Li₆Pt₇Al₁₆ intermetallic (Fm3̄m, No. 225)
functional: r2SCAN meta-GGA
CIELAB a* − b*: -10